Compound & Space group & System & Theory & Result & experiment \\
\hline
C$_{2}$V$_{5}$ & P$\bar{1}$, #2 & - & isotropic Eliashberg theory in PBEsol & superconducting temperature by isotropic Eliashberg theory 0.2 K & - \\
C$_{4}$TaTi$_{4}$ & C2/m, #12 & spin-orbit: if heavy & Eliashberg theory (on r2SCAN's linear response, with PBEsol's spin-orbit correction) & superconducting temperature by isotropic Eliashberg theory 0.0 K; superconducting temperature by anisotropic Eliashberg theory in r2SCAN, with any correction for spin-orbit coupling 0.0 K; electron-phonon coupling λ 0.23; logarithmic mean energy of the phonons that couple in r2SCAN, with any correction for spin-orbit coupling 40.4 meV; Sommerfeld coefficient γ in r2SCAN, with any correction for spin-orbit coupling 8.03 mJ/(mol K²); product of λ and the phonons' mean square energy in r2SCAN, with any correction for spin-orbit coupling 605 meV² & - \\
rock-salt HfC & Fm-3m & - & isotropic Eliashberg theory in r2SCAN & superconducting temperature by isotropic Eliashberg theory 0.0 K & - \\
NRuV$_{2}$ & P6$_{3}$/mmc, #194 & - & isotropic Eliashberg theory in PBEsol & superconducting temperature by isotropic Eliashberg theory 1.1 K & - \\
HfNZr$_{2}$ & C222$_{1}$, #20 & spin-orbit: if heavy & Eliashberg theory (on r2SCAN's linear response, with PBEsol's spin-orbit correction) & superconducting temperature by isotropic Eliashberg theory 0.0 K; superconducting temperature by anisotropic Eliashberg theory in r2SCAN, with any correction for spin-orbit coupling 0.0 K; electron-phonon coupling λ 0.23; logarithmic mean energy of the phonons that couple in r2SCAN, with any correction for spin-orbit coupling 16.6 meV; Sommerfeld coefficient γ in r2SCAN, with any correction for spin-orbit coupling 3.74 mJ/(mol K²); product of λ and the phonons' mean square energy in r2SCAN, with any correction for spin-orbit coupling 139 meV² & - \\
Nb3Mo & Fm-3m & - & isotropic Eliashberg theory in PBEsol & superconducting temperature by isotropic Eliashberg theory 4.2 K & Nb0.75Mo0.25 (alloy, bcc, Im-3m): superconducting temperature = 3.4 K \\
BaCa6Mg6 & R3m & spin-orbit: if heavy & isotropic Eliashberg theory in r2SCAN & superconducting temperature by isotropic Eliashberg theory 0.0 K & - \\
CaN$_{2}$Sn$_{2}$Sr$_{2}$ & P2$_{1}$/m, #11 & - & isotropic Eliashberg theory in PBEsol & superconducting temperature by isotropic Eliashberg theory 0.0 K & - \\